First-principles data

Within HSE06 hybrid DFT, cubic Mg3ZnO4 (Pm-3m, #221) is found to have a calculated band gap of 4.3 eV.